Computed values

formula	space group	case	theory	remark	calculated bandgap energy [eV]
cubic TaIr12In3B2	Pn-3m, No. 224	-	r2SCAN meta-GGA	-	0.0
orthorhombic Cu2AuSn	Pmmn, No. 59	-	DFT (PBEsol)	-	0.0
monoclinic Ga2B	P2/m, No. 10	-	r2SCAN meta-GGA	-	0.0
orthorhombic KTlBr4	Pnna, No. 52	-	DD-r2SCANH with spin-orbit coupling	-	3.8
PbSi6	P-3m1	-	r2SCAN meta-GGA	-	0.0
orthorhombic Er2TiS5	Pbam, No. 55	-	r2SCAN+rVV10	4f levels left out	0.0
tetragonal Ta2Ni5Ir2Se	P4/nmm, No. 129	spin-unpolarized	r2SCAN+rVV10	-	0.0
rhombohedral Ca5Fe6O14	R-3, No. 148	-	r2SCAN meta-GGA	-	1.6